DFT results

| Compound | Case | Theory | Remark | Result |
|---|---|---|---|---|
| Ge (Fd-3m) with Al on 3.12% of the Ge sites (1.4×10²¹ cm⁻³) | periodic array of neutral dopants, at the undoped r2SCAN lattice, no spin-orbit coupling, conduction band edge taken at L | LAK on r2SCAN geometries | not checked against measurements | Γ-valley energy relative to the conduction band minimum in the undoped host 0.032 eV; Δ(E<sub>Γ</sub> − E<sub>c</sub>) of the Γ conduction valley on doping 0.037 eV; Δ-valley energy at 0.81 Γ–X relative to the CBM (undoped) 0.301 eV; Δ(E<sub>valley</sub> − E<sub>c</sub>), doped minus undoped, for the CB valley at 0.81 of Γ→X -0.044 eV |
| Fd-3m germanium host with lead impurities at 3.12% occupancy of the Ge site (1.4×10²¹ cm⁻³) | neutral dopants in a periodic supercell, undoped r2SCAN lattice parameters, without SOC, CBM taken at L | LAK on r2SCAN geometries | not checked against measurements | Γ-valley energy relative to the conduction band minimum in the undoped host 0.032 eV; Δ(E<sub>Γ</sub> − E<sub>c</sub>) of the Γ conduction valley on doping 0.006 eV; Δ-valley energy at 0.81 Γ–X relative to the CBM (undoped) 0.301 eV; Δ(E<sub>valley</sub> − E<sub>c</sub>), doped minus undoped, for the CB valley at 0.81 of Γ→X 0.004 eV |
| Ge (Fd-3m) with B on 3.12% of the Ge sites (1.4×10²¹ cm⁻³) | periodic array of neutral dopants, at the undoped r2SCAN lattice, no spin-orbit coupling, conduction band edge taken at L | DFT-r2SCAN | not checked against measurements | Γ-valley energy relative to the conduction band minimum in the undoped host -0.062 eV; Δ(E<sub>Γ</sub> − E<sub>c</sub>) of the Γ conduction valley on doping -0.007 eV; Δ-valley energy at 0.81 Γ–X relative to the CBM (undoped) 0.346 eV; Δ(E<sub>valley</sub> − E<sub>c</sub>), doped minus undoped, for the CB valley at 0.81 of Γ→X 0.024 eV |
| Ge (Fd-3m) with Bi on 1.85% of the Ge sites (8.1×10²⁰ cm⁻³) | periodic array of neutral dopants, at the undoped r2SCAN lattice, no spin-orbit coupling, conduction band edge taken at L | HSE06 on r2SCAN geometries | not checked against measurements | Γ-valley energy relative to the conduction band minimum in the undoped host -0.035 eV; Δ-valley energy at 0.81 Γ–X relative to the CBM (undoped) 0.318 eV; Δ(E<sub>valley</sub> − E<sub>c</sub>), doped minus undoped, for the CB valley at 0.81 of Γ→X -0.010 eV |